First-principles data

amorphous HfO2 with 6.7 F per nm², reaction Ru(tmm)(CO)3 → Ru(tmm)(CO)2* + CO (Ru(tmm)(CO)3 = tricarbonyl(trimethylenemethane)ruthenium), 1.19 nm² cell
functional: r2SCAN+rVV10
remark: one patch of a glass that a learned potential made; the slab has a lower form
Ru–F separation at the saddle point for the bond that forms: 2.66 Å
dTS(Ru–C) of the bond cleaved in the reaction: 2.64 Å
lower bound on the saddle-point imaginary frequency: 89 cm-1
zero-point energy correction to the transition-state energy relative to the separated reactants: -0.01 eV